Calculated properties

bare Si(100) p(2×2) surface with tilted dimers, Ge atom (in Cl2Ge; bonded to 2 Cl, and to Si of the surface) of reacted GeCl4 (split into Cl2Ge (on Si) and 2 × Cl (on Si)), areal coverage of 0.85 per square nanometer
functional: r2SCAN ΔSCF on r2SCAN+rVV10 geometries
remark: not checked against measurements; a 3p hole stands in for the 3d one; other products may be lower
initial-state part of the Ge 3d5/2 shift (relative to Ge bonded to 4 Cl in gaseous GeCl4): -1.33 eV